Calculated properties

TaV2MoCN3 (P3m1), under biaxial strain of +2.4% in the (0001) plane / MACE-MPA-0 (machine-learned potential) / strain energy: 19.88 meV per atom / half-trace of the in-plane stress tensor (compression negative): 12.76 GPa
ordered Cd0.5Mg0.5S (R3m), under biaxial strain of +1.5% in the (0001) plane / GGA-PBE / strain energy: 3.243 meV per atom / half-trace of the in-plane stress tensor (compression negative): 1.434 GPa
ordered Ge0.5Si0.5O2 (Cmmm), under biaxial strain of +2% in the (001) plane / rigid-ion Morse (force field) / strain energy: 9.561 meV per atom / half-trace of the in-plane stress tensor (compression negative): 8.111 GPa
InCuGa2O4 (P-6m2), -0.8% biaxial strain in the (10-10) plane / GGA-PBEsol / strain energy: 1.908 meV per atom / half-trace of the in-plane stress tensor (compression negative): -3.020 GPa
Li8GeO6 (P6_3cm), +0.5% [1-100] uniaxial strain / rigid-ion Morse (force field) / strain energy: 0.077 meV per atom / uniaxial stress (tension positive): 0.493 GPa
NaLuO2 (I41/amd), +2.25% biaxial strain in the (001) plane / PET-OMat-S (machine-learned potential) / strain energy: 9.734 meV per atom / half-trace of the in-plane stress tensor (compression negative): 5.237 GPa
Ga4Te3S (P3m1), -3% biaxial strain in the (0001) plane / PBE+D3 / strain energy: 15.03 meV per atom / half-trace of the in-plane stress tensor (compression negative): -2.873 GPa
SnSb2Te4, two-dimensional crystal, uniaxial ΔL/L0 = +3% along the in-plane direction orthogonal to a shortest lattice vector / GGA-PBEsol / strain energy: 4.849 meV per atom / σ2D (uniaxial, tensile positive): 2.275 N/m
Zn2HfSnO6 (P2_1/c), under biaxial strain of +1.5% in the (010) plane / MACE-MPA-0 (machine-learned potential) / strain energy: 4.899 meV per atom / half-trace of the in-plane stress tensor (compression negative): 4.472 GPa
MnFePtCo (P4mm), under biaxial strain of -1.2% in the (100) plane / PET-OMat-S (machine-learned potential) / strain energy: 2.083 meV per atom / half-trace of the in-plane stress tensor (compression negative): -2.025 GPa
cubic SrTiO3 (Pm-3m), -3% uniaxial strain along [001], other dimensions held / optB88-vdW / strain energy: 12.52 meV per atom / uniaxial stress (tension positive): -11.79 GPa
Co3Ni4Cu3 (P3m1), under biaxial strain of -2% in the (0001) plane / PET-OMat-S (machine-learned potential) / strain energy: 11.34 meV per atom / half-trace of the in-plane stress tensor (compression negative): -8.515 GPa
In2GaSb3 (Cc), biaxially strained by +1% in the (010) plane, cell otherwise fixed / r2SCAN meta-GGA / strain energy: 2.068 meV per atom / half-trace of the in-plane stress tensor (compression negative): 0.981 GPa
cubic Ca3PCl3, [110]–[001] shear strain: +2.4% / GGA-PBEsol / strain energy: 0.964 meV per atom / τ: 0.508 GPa
PdNb2S6, two-dimensional crystal, biaxial in-plane strain ε = +2.4% / PET-OMAD-S (machine-learned potential) / strain energy: 11.64 meV per atom / mean in-plane stress (σxx + σyy)/2 (negative in compression): 2.308 N/m
K2MnF4 (I4/mmm), -1.5% uniaxial strain along [110] / SevenNet-l3i5+D3(BJ) (machine-learned potential) / strain energy: 0.534 meV per atom / uniaxial stress (tension positive): -0.678 GPa
cubic BaTiO3 (Pm-3m), +2.4% biaxial strain in the (111) plane / PET-OMat-S (machine-learned potential) / strain energy: 16.11 meV per atom / half-trace of the in-plane stress tensor (compression negative): 7.892 GPa
ordered Sn0.5Si0.5O2 (C2), +0.8% [010] uniaxial strain / GGA-PBEsol / strain energy: 0.067 meV per atom / uniaxial stress (tension positive): 0.212 GPa
ordered Ta0.5Nb0.5N (Imm2), under biaxial strain of +3% in the (001) plane / rev-vdW-DF2 / strain energy: 45.90 meV per atom / half-trace of the in-plane stress tensor (compression negative): 21.28 GPa
alumina (R3m), [0001] axis strained by +2.4%, remaining dimensions unchanged / rigid-ion Morse (force field) / strain energy: 5.428 meV per atom / uniaxial stress (tension positive): 7.806 GPa
ordered Mo0.5W0.5O3 (P4mm), under biaxial strain of +0.75% in the (001) plane / LAK / strain energy: 1.904 meV per atom / half-trace of the in-plane stress tensor (compression negative): 2.876 GPa
ordered ZrGe0.5Si0.5S (P-4m2), under biaxial strain of +0.8% in the (001) plane / LAK / strain energy: 1.765 meV per atom / half-trace of the in-plane stress tensor (compression negative): 2.039 GPa
ordered GaTe0.25Se0.75 (P3m1), +2.4% [11-20] uniaxial strain / SevenNet-l3i5+D3(BJ) (machine-learned potential) / strain energy: 2.228 meV per atom / uniaxial stress (tension positive): 1.123 GPa
AgAu2 (Immm), biaxially strained by -4.5% in the (001) plane, cell otherwise fixed / EAM (force field) / strain energy: 84.70 meV per atom / half-trace of the in-plane stress tensor (compression negative): -20.21 GPa